At the LDA level, AgAu3In8 (P422, #89) shows a mixing energy relative to AgIn2 and AuIn2 in the I4/mcm structure of -4.156 meV atom⁻¹.